Q: What does r²SCAN+rVV10 give for Cs2Pd3Se4 [Fmmm] (at 300 K)?
A: The median speed of heat-carrying phonons along the lowest-κ direction is 0.85 km s⁻¹ and the median lifetime of heat-carrying phonons along the direction of lowest thermal conductivity is 23 ps.

Task: estimate the DFT (r2SCAN) result for Ba4MgSi2N6 [Fddd] (temp. 600 K).
Answer: median speed of heat-carrying phonons along the lowest-κ direction 1.5 km s⁻¹ and median lifetime of heat-carrying phonons along the direction of lowest thermal conductivity 2.3 ps

Q: What does DFT (r2SCAN) give for BaRu2O6 [P-31m] (at 600 K)?
A: The median speed of heat-carrying phonons along the lowest-κ direction is 1.7 km s⁻¹ and the median lifetime of heat-carrying phonons along the direction of lowest thermal conductivity is 5.2 ps.

Task: estimate the DFT (r2SCAN) result for NaNbO2 [P63/mmc] (at 600 K).
Answer: median heat-carrier speed in the most thermally conductive direction 3.3 km s⁻¹ and κ-weighted median phonon lifetime for transport along the most conductive direction 3.9 ps